DFT results

Zn$_3$BeTe$_4$ (space group I$\bar{4}$2m, tetragonal), temperature: 300
functional: Boltzmann equation in r²SCAN+rVV10
mean phonon thermal conductivity κ$_{ph}$ at 300 K calculated using r2SCAN with van der Waals corrections: 16.0 W/m-K
smallest principal value of the lattice thermal conductivity tensor at 300 K from the Boltzmann transport equation with r²SCAN: 15.27 W/m-K
max-to-min anisotropy ratio of the phonon thermal conductivity at 300 K from r²SCAN BTE calculations: 1.07
⟨Γ/ω⟩ (phonon BTE, r2SCAN, 300 K): 0.69 %
fractional contribution of intermode tunnelling to κ$_{ph}$ at T = 300 K from the phonon Boltzmann equation in r2SCAN: 0.56 %

ordered Mg$_{0.25}$Cd$_{0.75}$S (space group I$\bar{4}$2m, tetragonal), temperature: 300
functional: Boltzmann equation in r²SCAN+rVV10
mean phonon thermal conductivity κ$_{ph}$ at 300 K calculated using r2SCAN with van der Waals corrections: 7.21 W/m-K
smallest principal value of the lattice thermal conductivity tensor at 300 K from the Boltzmann transport equation with r²SCAN: 6.74 W/m-K
max-to-min anisotropy ratio of the phonon thermal conductivity at 300 K from r²SCAN BTE calculations: 1.11
⟨Γ/ω⟩ (phonon BTE, r2SCAN, 300 K): 1.26 %
fractional contribution of intermode tunnelling to κ$_{ph}$ at T = 300 K from the phonon Boltzmann equation in r2SCAN: 1.44 %

Sc$_2$GeSe (space group P4/mmm, tetragonal), temperature: 300
functional: Boltzmann equation in r²SCAN+rVV10
remark: without scattering by electrons; metallic, and in good metals electrons carry most of the heat; the lattice part leaves out scattering by electrons, so may be too high
mean phonon thermal conductivity κ$_{ph}$ at 300 K calculated using r2SCAN with van der Waals corrections: 33.82 W/m-K
smallest principal value of the lattice thermal conductivity tensor at 300 K from the Boltzmann transport equation with r²SCAN: 32.89 W/m-K
max-to-min anisotropy ratio of the phonon thermal conductivity at 300 K from r²SCAN BTE calculations: 1.08

GeSe$_2$ (germanium(IV) selenide) (space group R$\bar{3}$m, rhombohedral)
functional: Boltzmann equation in r²SCAN+rVV10
remark: without scattering by electrons
mean phonon thermal conductivity κ$_{ph}$ at 300 K calculated using r2SCAN with van der Waals corrections: 5.4 W/m-K

chalcopyrite copper indium ditelluride, temperature: 300
functional: Boltzmann equation in r²SCAN+rVV10
mean phonon thermal conductivity κ$_{ph}$ at 300 K calculated using r2SCAN with van der Waals corrections: 8.17 W/m-K
smallest principal value of the lattice thermal conductivity tensor at 300 K from the Boltzmann transport equation with r²SCAN: 8.08 W/m-K
max-to-min anisotropy ratio of the phonon thermal conductivity at 300 K from r²SCAN BTE calculations: 1.02
⟨Γ/ω⟩ (phonon BTE, r2SCAN, 300 K): 1.40 %
fractional contribution of intermode tunnelling to κ$_{ph}$ at T = 300 K from the phonon Boltzmann equation in r2SCAN: 2.00 %
measured: thermal conductivity 4.9 W/(m K) (chalcopyrite, 300 K)

Y$_2$PbTe (space group R$\bar{3}$m, rhombohedral), temperature: 300
functional: Boltzmann equation in r²SCAN+rVV10
remark: without scattering by electrons; metallic, and in good metals electrons carry most of the heat; the lattice part leaves out scattering by electrons, so may be too high
mean phonon thermal conductivity κ$_{ph}$ at 300 K calculated using r2SCAN with van der Waals corrections: 8.68 W/m-K
smallest principal value of the lattice thermal conductivity tensor at 300 K from the Boltzmann transport equation with r²SCAN: 8.11 W/m-K
max-to-min anisotropy ratio of the phonon thermal conductivity at 300 K from r²SCAN BTE calculations: 1.11

KInTe$_2$ (space group I4/mcm, tetragonal), temperature: 300
functional: Boltzmann equation in r²SCAN+rVV10
mean phonon thermal conductivity κ$_{ph}$ at 300 K calculated using r2SCAN with van der Waals corrections: 1.76 W/m-K
smallest principal value of the lattice thermal conductivity tensor at 300 K from the Boltzmann transport equation with r²SCAN: 1.10 W/m-K
max-to-min anisotropy ratio of the phonon thermal conductivity at 300 K from r²SCAN BTE calculations: 2.78
⟨Γ/ω⟩ (phonon BTE, r2SCAN, 300 K): 2.40 %
fractional contribution of intermode tunnelling to κ$_{ph}$ at T = 300 K from the phonon Boltzmann equation in r2SCAN: 3.40 %

MgBe$_2$Te$_3$ (space group Cmc2$_1$, orthorhombic), temperature: 300
functional: Boltzmann equation in r²SCAN+rVV10
mean phonon thermal conductivity κ$_{ph}$ at 300 K calculated using r2SCAN with van der Waals corrections: 16.69 W/m-K
smallest principal value of the lattice thermal conductivity tensor at 300 K from the Boltzmann transport equation with r²SCAN: 15.28 W/m-K
max-to-min anisotropy ratio of the phonon thermal conductivity at 300 K from r²SCAN BTE calculations: 1.17
⟨Γ/ω⟩ (phonon BTE, r2SCAN, 300 K): 0.50 %
fractional contribution of intermode tunnelling to κ$_{ph}$ at T = 300 K from the phonon Boltzmann equation in r2SCAN: 0.00 %

CuCdAlTe3 (space group I-42d), temperature: 300
functional: Boltzmann equation in r²SCAN+rVV10
mean phonon thermal conductivity κ$_{ph}$ at 300 K calculated using r2SCAN with van der Waals corrections: 4.03 W/m-K
smallest principal value of the lattice thermal conductivity tensor at 300 K from the Boltzmann transport equation with r²SCAN: 3.21 W/m-K
max-to-min anisotropy ratio of the phonon thermal conductivity at 300 K from r²SCAN BTE calculations: 1.39
⟨Γ/ω⟩ (phonon BTE, r2SCAN, 300 K): 1.39 %
fractional contribution of intermode tunnelling to κ$_{ph}$ at T = 300 K from the phonon Boltzmann equation in r2SCAN: 4.21 %

CdZn4Se5 (space group I-4), temperature: 300
functional: Boltzmann equation in r²SCAN+rVV10
mean phonon thermal conductivity κ$_{ph}$ at 300 K calculated using r2SCAN with van der Waals corrections: 8.35 W/m-K
smallest principal value of the lattice thermal conductivity tensor at 300 K from the Boltzmann transport equation with r²SCAN: 8.15 W/m-K
max-to-min anisotropy ratio of the phonon thermal conductivity at 300 K from r²SCAN BTE calculations: 1.04
⟨Γ/ω⟩ (phonon BTE, r2SCAN, 300 K): 1.35 %
fractional contribution of intermode tunnelling to κ$_{ph}$ at T = 300 K from the phonon Boltzmann equation in r2SCAN: 1.98 %

ZnBeTe2 (space group I-42d), temperature: 300
functional: Boltzmann equation in r²SCAN+rVV10
mean phonon thermal conductivity κ$_{ph}$ at 300 K calculated using r2SCAN with van der Waals corrections: 16.8 W/m-K
smallest principal value of the lattice thermal conductivity tensor at 300 K from the Boltzmann transport equation with r²SCAN: 15.90 W/m-K
max-to-min anisotropy ratio of the phonon thermal conductivity at 300 K from r²SCAN BTE calculations: 1.08
⟨Γ/ω⟩ (phonon BTE, r2SCAN, 300 K): 0.50 %
fractional contribution of intermode tunnelling to κ$_{ph}$ at T = 300 K from the phonon Boltzmann equation in r2SCAN: 0.86 %